Simulation summary

PBE run on alpha-CdSO4, +3% biaxial strain in the (100) plane finished: electron effective mass = 0.44 m_0
r²SCAN run on Si4Ge3C (P-43m), -3% biaxial strain in the (001) plane finished: cell volume per atom = 17.3 Å³ per atom